Computed values

p(2×2) asymmetric-dimer phase of clean Si0.5Ge0.5(100), surface Si atom (bonded to Si and Ge, and to 2 O of the adsorbate; 2.8 Å below the adsorbate-free surface's top heavy atom; one of 2 alike) beside reacted O3 (split into 3 × O (on Si)), surface coverage 0.82 nm⁻² by r2SCAN+rVV10 (remark: one random arrangement of the alloy; other products may be lower) => bond length Si-Si 2.33 Å, bond length Si-Ge 2.36 Å, shortest bond length Si-O (to the adsorbate) 1.62 Å, longest bond length Si-O (to the adsorbate) 1.63 Å